Calculated properties

ωB97M-V/C-PCM//B3LYP-D4 predicts that the HF-assisted Si-O hydrolysis step in aqueous etching of SiO2 (modeled by the SiF3-OSiH3 cluster) (explicit solvation by 3 further H2O, 1 mol dm⁻³ etchant, by an associative mechanism) (remark: this method missed its lab check) has a Gibbs energy of the reactant complex relative to the separated reactants (25 °C) of 29.7 kJ/mol, a Gibbs energy of the first transition state relative to the separated reactants (Si-O forms, 25 °C) of 41.9 kJ/mol, a Gibbs energy of the first intermediate relative to the separated reactants (adduct, 25 °C) of 25.3 kJ/mol, a Gibbs energy of the second transition state relative to the separated reactants (2 H transfers, 25 °C) of 40.6 kJ/mol, a Gibbs energy of the second intermediate relative to the separated reactants (adduct, 25 °C) of 29.8 kJ/mol and a Gibbs energy of the third intermediate relative to the separated reactants (adduct, 25 °C) of 45.7 kJ/mol. ωB97M-V/C-PCM//B3LYP-D4 predicts that Ge–Si bond cleavage in GeH2(SiH3)-SiH3 (a cluster model of SiGe) by OH⁻ in aqueous solution (3 additional explicit water molecules, 1 M etchant, direct pathway without adduct formation) (remark: this method missed its lab check) has a Gibbs energy of the reactant complex relative to the separated reactants (25 °C) of 43.5 kJ/mol, a Gibbs energy of the intermediate relative to the separated reactants (with the bond broken and a new group on the center, 25 °C) of 101.5 kJ/mol, a Gibbs energy of the second transition state relative to the separated reactants (H transfer, 25 °C) of 114.1 kJ/mol and a Gibbs energy of the product complex relative to the separated reactants (25 °C) of 30.2 kJ/mol. ωB97M-V/C-PCM//B3LYP-D4 gives aqueous-phase Al–O bond scission by HF2⁻ in the aluminum silicate model cluster [Al(OH)3-OSi(OH)3]⁻ (3 additional explicit water molecules, 1 M etchant, pathway in which the metal first binds the incoming group) (remark: this method missed its lab check; continuum solvation is poor at so high a charge; includes the metal's uptake of water; the metal may hold too few waters; forms with a further bridge, which can be much lower, were left out) a Gibbs energy of the reactant complex relative to the separated reactants (25 °C) of 5.9 kJ/mol, a Gibbs energy of the first transition state relative to the separated reactants (Al-F forms, 25 °C) of 36.9 kJ/mol, a Gibbs energy of the first intermediate relative to the separated reactants (with the bond whole and a new group other than water on the metal, 25 °C) of -28.0 kJ/mol, a Gibbs energy of the second transition state relative to the separated reactants (Al-F forms, 25 °C) of -2.5 kJ/mol, a Gibbs energy of the second intermediate relative to the separated reactants (with the bond whole and a new group other than water on the metal, 25 °C) of -18.2 kJ/mol and a Gibbs energy of the third transition state relative to the separated reactants (Al-O breaks, 25 °C) of 15.8 kJ/mol. ωB97M-V/SMD//B3LYP-D4 gives Ge–H cleavage of GeH(GeH3)2-H by HF2⁻ (germanium cluster model, aqueous) (1 further explicit water, etchant at 1 mol/L, direct path with no adduct) (remark: this method missed its lab check; with so few waters the separated reactants lie too high, so the etchant seems too reactive) a Gibbs energy of the reactant complex relative to the separated reactants (25 °C) of 32.1 kJ/mol, a Gibbs energy of the transition state relative to the separated reactants (Ge-F forms, Ge-H breaks and H transfer, 25 °C) of 134.6 kJ/mol and a Gibbs energy of the product complex relative to the separated reactants (25 °C) of 22.8 kJ/mol. r²SCAN-D4/SMD//B3LYP-D4 predicts that the aqueous HF2⁻ etch step that breaks the Ga-N bond of [Ga(OH)3-NH2]⁻ (model cluster for GaN in caustic solution) (3 additional explicit water molecules, 1 M etchant, pathway in which the metal first binds the incoming group) (remark: this method missed its lab check; continuum solvation is poor at so high a charge; includes the metal's uptake of water; the metal may hold too few waters) has a Gibbs energy of the reactant complex relative to the separated reactants (25 °C) of -46.5 kJ/mol, a Gibbs energy of the first transition state relative to the separated reactants (Ga-F forms, 25 °C) of -29.0 kJ/mol, a Gibbs energy of the intermediate relative to the separated reactants (with the bond whole and a new group other than water on the metal, 25 °C) of -58.3 kJ/mol, a Gibbs energy of the second transition state relative to the separated reactants (Ga-N breaks, 25 °C) of -38.2 kJ/mol and a Gibbs energy of the product complex relative to the separated reactants (25 °C) of -45.7 kJ/mol. r²SCAN-D4/SMD//B3LYP-D4 predicts that aqueous-phase Ge-O bond scission by H3PO4 in the SiGe oxide model cluster Ge(OH)3-OSi(OH)3 (explicit solvation by 3 further H2O, 1 mol dm⁻³ etchant, by an associative mechanism) (remark: this method missed its lab check) has a Gibbs energy of the reactant complex relative to the separated reactants (25 °C) of -10.5 kJ/mol, a Gibbs energy of the first transition state relative to the separated reactants (Ge-O forms, 25 °C) of 19.6 kJ/mol, a Gibbs energy of the first intermediate relative to the separated reactants (adduct, 25 °C) of 5.2 kJ/mol, a Gibbs energy of the second transition state relative to the separated reactants (H transfer, 25 °C) of 21.5 kJ/mol, a Gibbs energy of the second intermediate relative to the separated reactants (adduct, 25 °C) of 24.4 kJ/mol and a Gibbs energy of the third transition state relative to the separated reactants (Ge-O breaks, 25 °C) of 29.4 kJ/mol. ωB97M-V/C-PCM//B3LYP-D4 predicts that the aqueous oxidation of the Si-Si bond of SiH3-SiH3 (a cluster model of silicon) by H2O2 with F⁻ (3 extra explicit H2O, preassociated etchant at 1 mol/L, multistep oxidation) (remark: this method missed its lab check) has a Gibbs energy of the reactant complex relative to the separated reactants (25 °C) of 28.0 kJ/mol, a Gibbs energy of the first transition state relative to the separated reactants (Si-O forms and 2 H transfers, 25 °C) of 71.1 kJ/mol, a Gibbs energy of the intermediate relative to the separated reactants (adduct, 25 °C) of 68.6 kJ/mol, a Gibbs energy of the second transition state relative to the separated reactants (Si-O forms, Si-Si breaks, O-O breaks and H transfer, 25 °C) of 96.8 kJ/mol and a Gibbs energy of the product complex relative to the separated reactants (25 °C) of -491.4 kJ/mol. ωB97M-V/C-PCM//B3LYP-D4 predicts that the aqueous cleavage of the Zn-O bond of Zn(OH)(H2O)2-OZn(OH)(H2O)2 (a cluster model of an oxide of In, Ga, Zn or Sn, such as IGZO or ITO) by HF2⁻ with NH4⁺ (3 further explicit waters, etchant at 1 mol/L, its parts already together, a path on which the metal first binds the new group) (remark: this method missed its lab check; includes the metal's uptake of water; the metal may hold too few waters; forms with a further bridge, which can be much lower, were left out) has a Gibbs energy of the reactant complex relative to the separated reactants (25 °C) of -36.9 kJ/mol, a Gibbs energy of the first transition state relative to the separated reactants (Zn-F forms, 25 °C) of -24.6 kJ/mol, a Gibbs energy of the intermediate relative to the separated reactants (with the bond whole and a new group other than water on the metal, 25 °C) of -50.4 kJ/mol, a Gibbs energy of the second transition state relative to the separated reactants (Zn-O breaks, 25 °C) of -12.7 kJ/mol and a Gibbs energy of the product complex relative to the separated reactants (25 °C) of -25.8 kJ/mol.